HSE06+D3(BJ) run on Bi7SbSe12 [Pm] finished: calculated smallest valence-to-conduction band gap at the same k-point = 1.557 eV
DFT-PBEsol run on tetragonal HfRh [#123], in the TaRh lattice (remark: doubtful) finished: elastic stiffness constant C11 = 410.1 GPa, elastic stiffness constant C33 = 370.3 GPa, polycrystalline Poisson's ratio ν (Hill average) = 0.406, longitudinal sound velocity v_l (polycrystalline) = 4.760 km s⁻¹